Simulation summary

Crystal, Space group, Method, Optical anisotropy Δn in the long-wavelength limit, Optical anisotropy Δn (589 nm), Abbe number (νd)
CuF12Rb6, No. 148, r2SCAN shifted to the HSE06 gap, 0.049, 0.065, 21